Relaxed structures from a DFT study of SiH3SiH2SiH2 adsorbed on Si-terminated TaSi2(10-12) precovered with 17.7 Ta per nm²

They can include metastable forms and reference structures, such as a clean host or a free molecule. Learned potentials proposed many of the starting structures, and made any amorphous part.

A slab (H7Si63Ta54), relaxed in rev-vdW-DF2 with the first 45 atoms held:
124
Lattice="14.3049 0 0 -4.6427 10.6756 0 0 0 30" pbc="T T F"
Si 10.787 1.638 6
Si 6.519 2.264 6.038
Si -0.298 5.197 6
Si 9.74 5.822 6.038
Si 2.923 8.755 6
Si -1.344 9.381 6.038
Si 13.721 0.529 6.488
Si 2.636 4.087 6.488
Si 5.857 7.646 6.488
Ta 8.317 0.564 6.88
Si 4.068 1.101 6.86
Ta 11.538 4.123 6.88
Si 7.289 4.66 6.86
Ta 0.454 7.681 6.88
Si 10.509 8.218 6.86
Ta 0.257 3.004 7.31
Ta 3.478 6.563 7.31
Ta 6.698 10.121 7.31
Ta 1.67 0.107 7.74
Ta 4.891 3.665 7.74
Ta 8.112 7.224 7.74
Si 9.069 3.049 7.759
Si -2.015 6.607 7.759
Si 1.205 10.166 7.759
Si 12.182 1.921 8.132
Si 1.098 5.48 8.132
Si 4.319 9.038 8.132
Si 6.761 2.045 8.581
Si 2.493 2.671 8.62
Si 9.981 5.604 8.581
Si 5.714 6.229 8.62
Si -1.103 9.162 8.581
Si 8.935 9.788 8.62
Si 9.695 0.936 9.069
Si -1.389 4.494 9.069
Si 1.831 8.053 9.069
Si 0.042 1.508 9.442
Si 3.263 5.067 9.442
Si 6.483 8.625 9.442
Ta 4.291 0.971 9.461
Ta 7.512 4.53 9.461
Ta 10.733 8.088 9.461
Ta 10.536 3.411 9.891
Ta -0.548 6.97 9.891
Ta 2.672 10.528 9.891
Ta 11.95 0.488 10.35
Ta 0.855 4.041 10.332
Ta 4.09 7.62 10.323
Si 5.034 3.439 10.381
Si 8.261 7.003 10.35
Si -2.835 10.558 10.356
Si 8.148 2.331 10.733
Si 11.368 5.887 10.696
Si 0.306 9.456 10.687
Si 1.723 6.59 11.14
Si 2.725 2.432 11.209
Si 12.803 2.987 11.207
Si 5.933 5.974 11.174
Si 9.187 9.55 11.195
Si 4.907 10.173 11.199
Si 8.922 4.85 11.614
Si -2.17 8.391 11.612
Si 5.671 1.32 11.662
Si 10.292 1.939 12.047
Si -0.814 5.525 12.009
Ta 6.695 8.472 12.039
Si 2.448 9.053 12.005
Ta 3.465 4.89 12.108
Ta 0.326 1.358 12.181
Ta 3.354 0.176 12.421
Ta 9.773 7.307 12.441
Ta 6.584 3.791 12.454
Ta 0.126 7.943 12.739
Ta 11.208 4.436 12.811
Ta 7.94 0.865 12.851
Si 1.017 4.002 12.939
Si 4.197 7.355 12.939
Si 12.026 0.201 13.007
Si 6.884 6.274 13.441
Si -4.204 9.703 13.526
Si 3.172 2.677 13.722
Si 12.79 2.761 13.828
Si 1.967 6.56 13.768
Si 5.091 10.009 13.853
Ta 8.931 4.863 14.228
Ta -2.068 8.306 14.238
Ta 5.465 1.457 14.309
Ta -0.698 5.432 14.534
Ta 2.594 9.091 14.548
Ta 10.411 1.816 14.612
Si -0.049 9.779 14.553
Si 7.637 2.791 14.651
Ta 4.864 4.547 14.715
Si 10.867 6.326 14.726
Ta 8.297 8.053 14.831
Ta 2.162 0.448 14.921
Ta 13.368 0.565 15.14
Ta 5.478 7.832 15.082
Ta 0.604 2.746 15.162
Ta 2.194 4.692 15.352
Ta 8.213 0.638 15.932
Ta 11.536 4.087 15.88
Ta 0.564 7.608 15.9
Ta 7.027 5.563 16.035
Ta 6.57 10.068 16.051
Ta 3.381 6.821 16.203
Ta -3.885 8.945 16.206
Ta 3.682 2.252 16.315
Ta -1.965 6.739 16.748
Ta 1.074 10.602 16.69
Ta 9.021 3.306 16.789
Ta 6.263 2.77 16.854
Ta 9.508 6.051 16.932
Ta -1.367 9.465 16.944
H 7.616 6.281 17.744
H 4.226 6.958 18.099
H 9.124 4.555 18.403
Si 7.33 4.483 18.472
H 3.505 4.822 19.087
Si 4.183 6.113 19.392
Si 6.39 5.768 20.2
H 3.337 6.93 20.317
H 7.03 7.099 20.452
H 6.21 5.061 21.51

A slab (H7Si63Ta54), relaxed in rev-vdW-DF2 with the first 45 atoms held:
124
Lattice="14.3049 0 0 -4.6427 10.6756 0 0 0 30" pbc="T T F"
Si 10.787 1.638 6
Si 6.519 2.264 6.038
Si -0.298 5.197 6
Si 9.74 5.822 6.038
Si 2.923 8.755 6
Si -1.344 9.381 6.038
Si 13.721 0.529 6.488
Si 2.636 4.087 6.488
Si 5.857 7.646 6.488
Ta 8.317 0.564 6.88
Si 4.068 1.101 6.86
Ta 11.538 4.123 6.88
Si 7.289 4.66 6.86
Ta 0.454 7.681 6.88
Si 10.509 8.218 6.86
Ta 0.257 3.004 7.31
Ta 3.478 6.563 7.31
Ta 6.698 10.121 7.31
Ta 1.67 0.107 7.74
Ta 4.891 3.665 7.74
Ta 8.112 7.224 7.74
Si 9.069 3.049 7.759
Si -2.015 6.607 7.759
Si 1.205 10.166 7.759
Si 12.182 1.921 8.132
Si 1.098 5.48 8.132
Si 4.319 9.038 8.132
Si 6.761 2.045 8.581
Si 2.493 2.671 8.62
Si 9.981 5.604 8.581
Si 5.714 6.229 8.62
Si -1.103 9.162 8.581
Si 8.935 9.788 8.62
Si 9.695 0.936 9.069
Si -1.389 4.494 9.069
Si 1.831 8.053 9.069
Si 0.042 1.508 9.442
Si 3.263 5.067 9.442
Si 6.483 8.625 9.442
Ta 4.291 0.971 9.461
Ta 7.512 4.53 9.461
Ta 10.733 8.088 9.461
Ta 10.536 3.411 9.891
Ta -0.548 6.97 9.891
Ta 2.672 10.528 9.891
Ta 0.869 4.049 10.34
Ta 4.089 7.611 10.325
Si -2.831 10.554 10.348
Ta 11.952 0.488 10.355
Si 5.039 3.443 10.352
Si 8.247 6.995 10.363
Si 8.14 2.344 10.71
Si 11.376 5.884 10.713
Si 0.28 9.446 10.72
Si 2.738 2.433 11.188
Si 12.793 3.038 11.169
Si 5.964 5.998 11.206
Si 1.701 6.584 11.179
Si 9.181 9.542 11.205
Si 4.929 10.132 11.175
Si 5.669 1.283 11.644
Si -2.174 8.403 11.648
Si 8.887 4.834 11.674
Si 10.284 1.941 12.003
Si -0.779 5.475 12.012
Si 2.42 9.05 12
Ta 0.28 1.355 12.062
Ta 3.493 4.921 12.074
Ta 6.732 8.47 12.117
Ta 3.31 0.205 12.436
Ta 9.781 7.316 12.435
Ta 6.51 3.765 12.473
Ta 7.951 0.857 12.779
Ta 11.179 4.381 12.805
Ta 0.113 7.934 12.811
Si 4.159 7.41 12.932
Si 12.08 0.326 12.993
Si 0.979 3.805 13
Si 3.721 2.745 13.504
Si -4.18 9.851 13.536
Si 6.817 6.227 13.605
Si 12.996 2.927 13.808
Si 5.001 9.971 13.756
Si 1.914 6.432 13.862
Ta 5.692 1.338 14.307
Ta 8.906 4.881 14.341
Ta -2.18 8.46 14.313
Ta 10.429 1.953 14.511
Ta -0.622 5.48 14.547
Ta 2.542 8.971 14.537
Si 7.769 2.716 14.643
Si 11.005 6.26 14.6
Si -0.11 9.847 14.6
Ta 2.016 0.987 14.844
Ta 8.544 7.868 14.865
Ta 5.236 4.468 14.986
Ta 13.47 0.859 15.13
Ta 2.368 4.3 15.116
Ta 5.434 7.857 15.131
Ta 6.774 10.091 15.618
Ta 8.338 0.487 15.83
Ta 11.596 4.114 15.932
Ta 0.483 7.683 15.934
Ta 0.216 3.111 15.981
Ta 3.36 6.675 16.181
Ta 3.941 2.139 16.299
Ta -3.941 9.281 16.27
Ta 7.096 5.792 16.457
Ta -1.999 6.918 16.741
Ta 1.212 10.405 16.759
Ta 6.445 2.529 16.891
Ta 9.19 3.148 16.856
Ta 9.705 6.075 16.886
Ta -1.418 9.738 16.87
H 11.671 0.234 17.363
Si 10.062 0.593 17.691
Si 5.402 7.747 17.673
H 8.427 4.848 17.819
H 3.977 6.985 18.064
H 10.405 2.124 18.19
H 6.446 6.602 18.218
Si 5.42 9.519 19.297
H 4.195 9.416 20.154
H 6.633 9.407 20.174

A slab (H7Si63Ta54), relaxed in rev-vdW-DF2 with the first 45 atoms held:
124
Lattice="14.3049 0 0 -4.6427 10.6756 0 0 0 30" pbc="T T F"
Si 10.787 1.638 6
Si 6.519 2.264 6.038
Si -0.298 5.197 6
Si 9.74 5.822 6.038
Si 2.923 8.755 6
Si -1.344 9.381 6.038
Si 13.721 0.529 6.488
Si 2.636 4.087 6.488
Si 5.857 7.646 6.488
Ta 8.317 0.564 6.88
Si 4.068 1.101 6.86
Ta 11.538 4.123 6.88
Si 7.289 4.66 6.86
Ta 0.454 7.681 6.88
Si 10.509 8.218 6.86
Ta 0.257 3.004 7.31
Ta 3.478 6.563 7.31
Ta 6.698 10.121 7.31
Ta 1.67 0.107 7.74
Ta 4.891 3.665 7.74
Ta 8.112 7.224 7.74
Si 9.069 3.049 7.759
Si -2.015 6.607 7.759
Si 1.205 10.166 7.759
Si 12.182 1.921 8.132
Si 1.098 5.48 8.132
Si 4.319 9.038 8.132
Si 6.761 2.045 8.581
Si 2.493 2.671 8.62
Si 9.981 5.604 8.581
Si 5.714 6.229 8.62
Si -1.103 9.162 8.581
Si 8.935 9.788 8.62
Si 9.695 0.936 9.069
Si -1.389 4.494 9.069
Si 1.831 8.053 9.069
Si 0.042 1.508 9.442
Si 3.263 5.067 9.442
Si 6.483 8.625 9.442
Ta 4.291 0.971 9.461
Ta 7.512 4.53 9.461
Ta 10.733 8.088 9.461
Ta 10.536 3.411 9.891
Ta -0.548 6.97 9.891
Ta 2.672 10.528 9.891
Ta 11.948 0.492 10.338
Ta 0.862 4.048 10.349
Si 8.254 7.002 10.347
Ta 4.088 7.616 10.326
Si 5.03 3.442 10.364
Si -2.832 10.564 10.365
Si 8.148 2.33 10.72
Si 11.368 5.887 10.699
Si 0.306 9.45 10.688
Si 2.731 2.433 11.212
Si 12.799 2.999 11.205
Si 5.946 5.988 11.181
Si 1.717 6.595 11.154
Si 9.184 9.555 11.186
Si 4.916 10.156 11.188
Si 5.689 1.308 11.649
Si 8.898 4.845 11.624
Si -2.175 8.395 11.621
Si 10.286 1.934 12.03
Si -0.818 5.519 12.026
Si 2.443 9.051 11.991
Ta 3.484 4.912 12.101
Ta 6.708 8.466 12.064
Ta 0.309 1.356 12.172
Ta 3.379 0.19 12.413
Ta 6.556 3.776 12.43
Ta 9.766 7.308 12.426
Ta 7.953 0.846 12.834
Ta 11.172 4.419 12.796
Ta 0.113 7.961 12.763
Si 12.024 0.25 12.965
Si 1.03 3.97 12.959
Si 4.195 7.381 12.961
Si 6.81 6.245 13.524
Si 10.002 9.695 13.533
Si 3.388 2.696 13.655
Si 12.796 2.801 13.811
Si 1.935 6.555 13.795
Si 5.122 9.996 13.838
Ta 5.561 1.377 14.296
Ta 8.886 4.883 14.263
Ta -2.135 8.374 14.257
Ta 2.591 9.091 14.515
Ta 10.413 1.85 14.587
Si 7.633 2.777 14.647
Ta -0.677 5.437 14.553
Si 10.898 6.307 14.648
Si -0.083 9.794 14.62
Ta 2.062 0.504 14.81
Ta 5.077 4.439 14.814
Ta 8.332 7.97 14.871
Ta 13.311 0.616 15.132
Ta 5.487 7.851 15.136
Ta 0.556 2.792 15.22
Ta 2.318 4.617 15.257
Ta 8.313 0.613 15.898
Ta 11.51 4.119 15.884
Ta 0.505 7.619 15.935
Ta 3.292 6.862 16.119
Ta 6.583 10.071 16.065
Ta 7.096 5.594 16.218
Ta -3.942 9.091 16.238
Ta 3.7 2.158 16.328
Ta 9.004 3.351 16.734
Ta -2.015 6.869 16.738
Ta 1.235 10.417 16.755
Ta 6.321 2.559 16.9
Ta 9.613 6.133 16.91
Ta -1.408 9.674 16.984
H 3.428 2.202 18.244
Si 4.34 0.843 18.557
H -1.538 10.348 18.8
Si 4.689 1.187 20.848
H 2.488 9.853 20.752
H 5.54 2.411 21.007
H 0.402 8.743 21.3
Si 1.229 9.962 21.549
H 3.429 1.371 21.637
H 1.579 10.021 23

A slab (H7Si63Ta54), relaxed in rev-vdW-DF2 with the first 45 atoms held:
124
Lattice="14.3049 0 0 -4.6427 10.6756 0 0 0 30" pbc="T T F"
Si 10.787 1.638 6
Si 6.519 2.264 6.038
Si -0.298 5.197 6
Si 9.74 5.822 6.038
Si 2.923 8.755 6
Si -1.344 9.381 6.038
Si 13.721 0.529 6.488
Si 2.636 4.087 6.488
Si 5.857 7.646 6.488
Ta 8.317 0.564 6.88
Si 4.068 1.101 6.86
Ta 11.538 4.123 6.88
Si 7.289 4.66 6.86
Ta 0.454 7.681 6.88
Si 10.509 8.218 6.86
Ta 0.257 3.004 7.31
Ta 3.478 6.563 7.31
Ta 6.698 10.121 7.31
Ta 1.67 0.107 7.74
Ta 4.891 3.665 7.74
Ta 8.112 7.224 7.74
Si 9.069 3.049 7.759
Si -2.015 6.607 7.759
Si 1.205 10.166 7.759
Si 12.182 1.921 8.132
Si 1.098 5.48 8.132
Si 4.319 9.038 8.132
Si 6.761 2.045 8.581
Si 2.493 2.671 8.62
Si 9.981 5.604 8.581
Si 5.714 6.229 8.62
Si -1.103 9.162 8.581
Si 8.935 9.788 8.62
Si 9.695 0.936 9.069
Si -1.389 4.494 9.069
Si 1.831 8.053 9.069
Si 0.042 1.508 9.442
Si 3.263 5.067 9.442
Si 6.483 8.625 9.442
Ta 4.291 0.971 9.461
Ta 7.512 4.53 9.461
Ta 10.733 8.088 9.461
Ta 10.536 3.411 9.891
Ta -0.548 6.97 9.891
Ta 2.672 10.528 9.891
Ta 11.948 0.492 10.337
Ta 0.862 4.048 10.349
Si 8.254 7.002 10.347
Ta 4.088 7.617 10.327
Si 5.03 3.442 10.364
Si -2.833 10.564 10.365
Si 8.148 2.33 10.72
Si 11.368 5.888 10.698
Si 0.306 9.45 10.688
Si 2.73 2.432 11.21
Si 12.799 3 11.204
Si 5.946 5.988 11.181
Si 1.717 6.595 11.154
Si 9.184 9.555 11.185
Si 4.915 10.156 11.189
Si 5.691 1.308 11.647
Si 8.898 4.845 11.624
Si -2.176 8.395 11.622
Si 10.286 1.935 12.029
Si -0.818 5.519 12.026
Si 2.443 9.051 11.994
Ta 3.483 4.912 12.098
Ta 6.708 8.466 12.064
Ta 0.308 1.356 12.172
Ta 3.381 0.191 12.412
Ta 6.555 3.776 12.43
Ta 9.765 7.308 12.426
Ta 7.954 0.847 12.835
Ta 11.172 4.419 12.795
Ta 0.112 7.962 12.764
Si 12.023 0.251 12.964
Si 1.028 3.966 12.959
Si 4.194 7.379 12.963
Si 6.815 6.246 13.523
Si 9.998 9.694 13.535
Si 3.402 2.698 13.645
Si 12.795 2.8 13.807
Si 1.932 6.553 13.796
Si 5.121 9.995 13.84
Ta 5.568 1.375 14.291
Ta 8.889 4.883 14.263
Ta -2.136 8.379 14.259
Ta 2.592 9.086 14.52
Ta 10.413 1.85 14.587
Si 7.633 2.781 14.649
Ta -0.677 5.44 14.553
Si 10.902 6.306 14.646
Si -0.082 9.797 14.621
Ta 2.057 0.509 14.804
Ta 5.078 4.443 14.814
Ta 8.337 7.968 14.874
Ta 13.307 0.618 15.133
Ta 5.489 7.849 15.137
Ta 0.546 2.794 15.225
Ta 2.318 4.609 15.249
Ta 8.31 0.614 15.898
Ta 11.513 4.118 15.883
Ta 0.504 7.623 15.936
Ta 3.3 6.846 16.112
Ta 6.581 10.071 16.066
Ta 7.099 5.592 16.218
Ta -3.942 9.099 16.242
Ta 3.705 2.151 16.318
Ta 9.007 3.349 16.734
Ta -2.015 6.873 16.737
Ta 1.227 10.43 16.762
Ta 6.32 2.562 16.904
Ta 9.616 6.132 16.91
Ta -1.409 9.684 16.983
H 3.431 2.214 18.212
Si 4.343 0.847 18.574
H -1.555 10.358 18.79
H 1.625 3.132 20.53
Si 4.27 1.433 20.85
H 1.174 0.825 21.131
H 5.179 2.606 21.059
Si 2.06 1.997 21.399
H 4.773 0.295 21.682
H 1.907 2.399 22.83

A slab (Si60Ta54), relaxed in rev-vdW-DF2 with the first 45 atoms held:
114
Lattice="14.3049 0 0 -4.6427 10.6756 0 0 0 30" pbc="T T F"
Si 10.787 1.638 6
Si 6.519 2.264 6.038
Si -0.298 5.197 6
Si 9.74 5.822 6.038
Si 2.923 8.755 6
Si -1.344 9.381 6.038
Si 13.721 0.529 6.488
Si 2.636 4.087 6.488
Si 5.857 7.646 6.488
Ta 8.317 0.564 6.88
Si 4.068 1.101 6.86
Ta 11.538 4.123 6.88
Si 7.289 4.66 6.86
Ta 0.454 7.681 6.88
Si 10.509 8.218 6.86
Ta 0.257 3.004 7.31
Ta 3.478 6.563 7.31
Ta 6.698 10.121 7.31
Ta 1.67 0.107 7.74
Ta 4.891 3.665 7.74
Ta 8.112 7.224 7.74
Si 9.069 3.049 7.759
Si -2.015 6.607 7.759
Si 1.205 10.166 7.759
Si 12.182 1.921 8.132
Si 1.098 5.48 8.132
Si 4.319 9.038 8.132
Si 6.761 2.045 8.581
Si 2.493 2.671 8.62
Si 9.981 5.604 8.581
Si 5.714 6.229 8.62
Si -1.103 9.162 8.581
Si 8.935 9.788 8.62
Si 9.695 0.936 9.069
Si -1.389 4.494 9.069
Si 1.831 8.053 9.069
Si 0.042 1.508 9.442
Si 3.263 5.067 9.442
Si 6.483 8.625 9.442
Ta 4.291 0.971 9.461
Ta 7.512 4.53 9.461
Ta 10.733 8.088 9.461
Ta 10.536 3.411 9.891
Ta -0.548 6.97 9.891
Ta 2.672 10.528 9.891
Ta 11.95 0.491 10.344
Ta 0.861 4.046 10.344
Si 8.257 7.002 10.347
Ta 4.089 7.618 10.324
Si 5.027 3.441 10.36
Si -2.834 10.565 10.361
Si 8.149 2.33 10.719
Si 11.367 5.886 10.7
Si 0.304 9.451 10.691
Si 1.721 6.592 11.145
Si 2.732 2.435 11.215
Si 12.796 2.998 11.215
Si 5.948 5.993 11.178
Si 9.188 9.557 11.192
Si 4.916 10.16 11.188
Si 5.679 1.305 11.644
Si 8.898 4.845 11.632
Si -2.172 8.392 11.616
Si 10.287 1.935 12.034
Si -0.82 5.514 12.021
Si 2.445 9.048 11.998
Ta 3.491 4.916 12.094
Ta 6.71 8.472 12.06
Ta 0.316 1.365 12.175
Ta 3.363 0.183 12.422
Ta 6.553 3.777 12.42
Ta 9.769 7.313 12.426
Ta 7.946 0.849 12.824
Ta 11.171 4.425 12.805
Ta 0.12 7.943 12.755
Si 1.033 3.982 12.947
Si 12.025 0.25 12.986
Si 4.203 7.383 12.957
Si 6.819 6.264 13.519
Si 10.064 9.715 13.534
Si 3.373 2.71 13.671
Si 12.79 2.8 13.829
Si 1.957 6.556 13.786
Si 5.102 10.014 13.838
Ta -2.113 8.343 14.244
Ta 5.547 1.385 14.287
Ta 8.858 4.89 14.28
Ta 2.585 9.097 14.532
Ta 10.394 1.855 14.591
Si 7.638 2.763 14.62
Ta -0.679 5.433 14.553
Si -0.071 9.775 14.582
Si 10.879 6.308 14.662
Ta 5.115 4.464 14.81
Ta 2.141 0.504 14.88
Ta 8.344 8 14.86
Ta 13.355 0.614 15.131
Ta 5.486 7.876 15.133
Ta 0.591 2.786 15.182
Ta 2.333 4.624 15.26
Ta 8.26 0.616 15.924
Ta 11.497 4.116 15.891
Ta 0.52 7.615 15.923
Ta 6.608 10.083 16.032
Ta 3.334 6.834 16.11
Ta 7.089 5.682 16.238
Ta -3.911 9.066 16.238
Ta 3.793 2.195 16.291
Ta 9.001 3.359 16.728
Ta -1.997 6.822 16.74
Ta 1.158 10.522 16.709
Ta 6.336 2.665 16.888
Ta 9.62 6.138 16.927
Ta -1.381 9.562 16.937
